Compound  Space group  System  Functional  Remark  Work function [eV]
Fe2NiAs  I-4  (100) surface plane, 9.1 Å thick  optB88-vdW  -  4.27
TiMnRhGe  -  (110) surface slab, ~13 Å thick, outermost Ge replaced by Si  PBEsol  -  4.53
NbRhPt3  Cmcm  (001) surface plane, 7.7 Å thick  r2SCAN+SOC  -  4.97
MnFe2Ni  P-6m2  (11-20) surface plane, 4.9 Å thick  r2SCAN  doubtful  3.95
Hf3ZrTiSe9Cl  -  2D slab, pair in the close arrangement  PBEsol  doubtful  5.01
EuPd3  Pm-3m  (111) surface plane, 9.5 Å thick  PBEsol  -  3.69
TaNbCrRu  P4mm  (110) surface, 4.4 Å film  HSE06  -  4.43
Sc3P  Pnma  (010) surface plane, 12.4 Å thick  r2SCAN  -  3.21
Sc6GeTe5  C2/m  (010) surface, 12.2 Å film  PBEsol  -  3.38
Pt2Al3  P-3m1  (11-20) surface plane, 4.2 Å thick  PBEsol  -  4.84
SrMg2Zn2  I4/mmm  (100) surface, 8.8 Å film  r2SCAN  -  3.32
TiGe2  -  (0001) film, about 11 Å thick, with Hf for the outermost Ti  PBEsol  -  3.80
PdCo2Ta4Se12  C2/m  2D slab, layer count 2  rev-vdW-DF2  -  5.28
MgAu2AgAl2  P-3m1  (10-10) surface plane, 7.8 Å thick  PBEsol  -  4.52
Cs2TcBr6  Fm-3m  (110) surface plane, 11.1 Å thick  r2SCAN  -  5.54
Sc3In2Te6  C2/m  (110) surface plane, 17.8 Å thick  r2SCAN  -  4.81
SrAg4Ge2  Cmmm  (100) surface, 11.0 Å film  PBEsol  -  4.04
PtNiCu2Al6  Cm  (010) surface, 4.1 Å film  HSE06  -  4.65
ZrTiAs  I4/mmm  (100) surface, 7.5 Å film  r2SCAN  -  3.73
Y3C2  -  (11-20) surface slab, around 7 Å in thickness  rev-vdW-DF2  -  2.68
Ag3Cu  P-6m2  (11-20) surface plane, 5.6 Å thick  HSE06  -  4.06
TiVAl2  P4/mmm  (110) surface, 9.6 Å film  r2SCAN+rVV10  -  4.22
CrMnAl2  P4mm  (110) surface plane, 10.2 Å thick  r2SCAN  -  4.59
ScZr2Au6  C2/m  (100) surface plane, 8.6 Å thick  PBEsol  -  3.83
BaAuAgGe2  I-4m2  (100) surface plane, 6.9 Å thick  r2SCAN  -  3.65
IrSbAs  P21/c  (001) surface, 14.7 Å film  LDA  -  4.88
CeCoGeH  -  (100) surface slab, ~10 Å thick, outermost Ce replaced by La  r2SCAN  -  3.07
Ti4MoIr5  P4/mmm  (110) surface plane, 8.1 Å thick  PBEsol  -  4.44
Zr4Zn2S  C2/m  (100) surface plane, 8.9 Å thick  HSE06  -  3.63
Rh3Pd  P4/mmm  (110) surface, 5.7 Å film  r2SCAN+SOC  -  4.95
ScInO  R-3m  (11-20) surface plane, 10.3 Å thick  LDA  -  3.31
MnCoSn4  -  (100) surface slab, around 10 Å in thickness  r2SCAN  doubtful  4.24